DFT results

Crystal	Symmetry	Theory	Computed minimum direct band gap [eV]
LiCdPS4	I-4, #82	GW (G0W0 from HSE06)	5.370